First-principles data

Within rev-vdW-DF2, Mo(100) with subsurface interstitial N (adsorbate density 10.1 N nm⁻² (8/cell), lowest-energy position of the weakest-bound atom for depths from 2.15 to 4.3 Å, remaining adsorbates on the surface) (remark: this method missed its lab check on pure metals) is found to have an energy relative to N on the surface of 2.41 eV.